Within HSE06, antisite C on the Si sublattice complexed with a C self-interstitial in 4H-carborundum in #186 (4H polytype, charge -1, spin 1/2, on the quasi-cubic site of Si, about Cs symmetry, nucleus: C with 1 C at 1.54 Å and 3 Si at 1.88 to 1.99 Å, 1.54 Å from the atom with the most spin) is found to have a principal ¹³C hyperfine coupling constant of smallest magnitude of -16.1 MHz, a principal ¹³C hyperfine coupling constant of intermediate magnitude of -21.7 MHz, a principal ¹³C hyperfine coupling constant of largest magnitude of -24.0 MHz and a core-polarization correction to the ¹³C Fermi-contact hyperfine coupling of 0.63 MHz. Within HSE06, a substitutional Cd dopant in diamond (carbon) (charge 0, spin 1, about C3v symmetry, nucleus: C with 4 C at 1.52 to 1.54 Å, 3.68 Å from the atom with the most spin, mean of 6 alike) is found to have a principal ¹³C hyperfine coupling constant of smallest magnitude of 2.51 MHz, a principal ¹³C hyperfine coupling constant of intermediate magnitude of 2.62 MHz, a principal ¹³C hyperfine coupling constant of largest magnitude of 4.83 MHz and a core-polarization correction to the ¹³C Fermi-contact hyperfine coupling of -0.60 MHz.